First-principles data

Calculations on NbW3S3Se5 (space group P3m1) with r2SCAN+D3(BJ) yield a D(E) averaged from about 0.4 eV below to about 0.4 eV above E_F of 0.244 states/eV per atom. With HSE06, we obtain for Cr3GaC2 (space group P6_3/mmc, #194) (ε_[11-20] = +1%, uniaxial) a D(E) averaged from about 0.4 eV below to about 0.4 eV above E_F of 0.278 states/eV per atom, a degree of spin polarisation around E_F of 24.60 % and a maximum site-projected spin moment of 2.181 μ_B.